Simulation summary

- monoclinic InAlPSb in Cm, monoclinic, neutral phosphorus monovacancy (VP) (site 2 of 4), simulation box of 32 atoms: DFT (LDA) (remark: doubtful) net μ$_{spin}$ per cell 0.334 μB, largest single-site spin moment (m$_{max}$) 0.030 μB
- cubic Nb$_{3}$Rh in Fm$\bar{3}$m, cubic: DFT-PBEsol average DOS within approximately ±0.2 eV of the Fermi level 0.655 states/eV per atom, ⟨v$_{F}$⟩ 3.765 10⁵ m/s
- monoclinic Ca$_{2}$Pd$_{3}$Sb$_{2}$(100) slab in C2/m, monoclinic, 5.0 Å thin film: MS-PBEl electron work function 3.59 eV
- tetragonal Ca$_{6}$VO$_{8}$ in I4/mmm, tetragonal, neutral calcium self-interstitial (Ca$_{i}$), simulation box of 30 atoms: DFT-PBEsol degree of spin polarisation around E$_{F}$ 99.47 %, net μ$_{spin}$ per cell 4 μB, largest single-site spin moment (m$_{max}$) 1.611 μB
- orthorhombic V$_{11}$Ir(001) slab in Immm, orthorhombic, 12.5 Å thin film: DFT-r2SCAN average DOS within approximately ±0.2 eV of the Fermi level 1.154 states/eV per atom
- monoclinic Ba$_{4}$SbI$_{5}$ in C2/m, monoclinic: PET-MAD-S 1.6 (machine-learned potential) (remark: doubtful) V/N 48.9 Å³ per atom
- TaW2Mo in P4/mmm, Hf substituting for Ta, 1 in 8: vdW-DF2 (remark: doubtful: it includes the strain energy of another functional's geometry) substitution energy 0.32 eV
- cubic Mn$_{3}$Ir(111) slab in Pm$\bar{3}$m, cubic, 4.1 Å thin film: DFT-PBEsol electron work function 5.17 eV
- rhombohedral Ti$_{3}$Rh$_{4}$Au in R$\bar{3}$m, rhombohedral: PET-OMAD-S (machine-learned potential) heat of formation -0.72 eV per atom
- hexagonal Y$_{2}$Ir$_{3}$Ga in P6$_{3}$/mmc, hexagonal: DFT-PBEsol elastic constant C$_{33}$ 292.1 GPa, elastic constant C$_{44}$ 48.70 GPa, VRH Poisson's ratio 0.320, polycrystalline longitudinal sound velocity 4.620 km/s, isotropic aggregate V$_{S}$ 2.380 km/s, Θ$_{D}$ (elastic) 305.7 K
- trigonal Mg$_{2}$SeI$_{2}$ in P$\bar{3}$m1, trigonal: PET-OMAD-S+D3(BJ) (machine-learned potential) compression modulus 36 GPa
- TaMn4Al3 in P4/mmm: DFT-PBEsol lowest zone-center optical phonon frequency (negative if imaginary) 97.33 cm^-1
- TiNbCo8Al2 in P3m1, neutral Co-on-Al antisite (next to 3 Al, 12 Co and 1 Ti), 36-atom cell, from the pure elements: DFT-PBEsol ΔE$_{f}$ 1.24 eV
- HfV6Sn6 in P6/mmm: r²SCAN+rVV10+SOC average DOS within approximately ±0.4 eV of the Fermi level 0.576 states/eV per atom
- monoclinic Ta$_{4}$Os$_{3}$Ru in C2, monoclinic: DFT-r2SCAN V/N 16.1 Å³ per atom
- tetragonal LiAg$_{2}$NbSe$_{4}$ in P$\bar{4}$2m, tetragonal, neutral selenium-on-niobium antisite defect (SeNb), simulation box of 32 atoms: DFT-r2SCAN average displacement of first-nearest-neighbor atoms away from the defect site 0.098 Å, largest displacement magnitude among host-lattice atoms 0.100 Å
- Mn2CoPtNi8 in P2/m, neutral Ni vacancy (site 4 of 5), 24-atom cell: DFT-PBEsol average displacement of first-nearest-neighbor atoms away from the defect site -0.022 Å, largest displacement magnitude among host-lattice atoms 0.112 Å
- hexagonal KICl$_{2}$(11$\bar{2}$0) slab in P6$_{3}$/mmc, hexagonal, 10.0 Å thin film: SevenNet-0 (machine-learned potential) surface energy per unit area 0.08 J/m^2
- orthorhombic CdSnPAs in I2$_{1}$2$_{1}$2$_{1}$, orthorhombic: DFT-PBEsol compression modulus 59 GPa
- hexagonal HfAgZn(10$\bar{1}$0) slab in P$\bar{6}$2m, hexagonal, 20.1 Å thin film: DFT-PBEsol electron work function 4.20 eV
- trigonal Ru$_{3}$Rh$_{2}$Co$_{7}$ in P3m1, trigonal, platinum-on-rhodium substitution (PtRh) (site 2 of 2), 25% Pt doping: DFT-PBEsol length of lattice vector a 2.606 Å, c-axis length 24.30 Å, avg. dopant–NN distance (12 neighbors) 2.624 Å, relative change in volume per atom 0.701 %
- orthorhombic HfAgZn$_{14}$ in Amm2, orthorhombic, neutral silver-on-zinc antisite defect (AgZn) (next to 11 Zn), simulation box of 32 atoms: optB88-vdW average DOS within approximately ±0.4 eV of the Fermi level 0.289 states/eV per atom
- triclinic Cd$_{2}$Zn$_{4}$SeTe$_{5}$ in P1, triclinic: DFT-r2SCAN length of lattice vector a 4.365 Å, unit cell dimension b 7.614 Å, c-axis length 11.55 Å
- Rb2FeSe2O6 in R-3m, neutral O interstitial, 44-atom cell: DFT-HSE06 (remark: doubtful: the result may owe much to the strain of another method's geometry) computed E$_{LUMO}$ − E$_{HOMO}$ 0.182 eV